Computed values

When Ni₃PdSi₂ (space group P3̄m1) is calculated with PBE, the enthalpy of formation is -0.50 eV/atom. We ran PBEsol on Ti₂PbBaS₆ (space group P4/mmm) and found that its enthalpy of formation is -1.25 eV/atom. When B₄N₃P (space group P3m1) is calculated with PBEsol, the enthalpy of formation is -0.73 eV/atom. When ordered Hf₀.₆Zr₀.₄N (space group R3̄m) is calculated with SevenNet-0 (machine-learned potential), the enthalpy of formation is -1.76 eV/atom. When ScAlN2 (space group R-3m) is calculated with r2SCAN (remark: doubtful: it includes the strain energy of another functional's geometry), the enthalpy of formation is -1.76 eV/atom. When Al₇Fe₅Dy (space group Imm2) is calculated with PBE, the enthalpy of formation is -0.40 eV/atom. We ran PBEsol on AlGaAg₂O₄ (space group P3̄m1) and found that its enthalpy of formation is -1.69 eV/atom. When TiWSi₂ (space group Pmc2₁) is calculated with LDA (remark: doubtful: it includes the strain energy of another functional's geometry), the enthalpy of formation is -0.45 eV/atom. When Sn₂In₂Au (space group I4mm) is calculated with TPSS, the enthalpy of formation is -0.07 eV/atom. When Pb₂LiKCl₆ (space group P4/mmm) is calculated with LDA, the enthalpy of formation is -1.35 eV/atom. When MoSTe (space group R3m) is calculated with PBEsol (remark: doubtful: it includes the strain energy of another functional's geometry), the enthalpy of formation is -0.56 eV/atom. When ordered Ta₀.₇₅Nb₀.₂₅N (space group Pmm2) is calculated with PET-OMat-S (machine-learned potential), the enthalpy of formation is -1.19 eV/atom.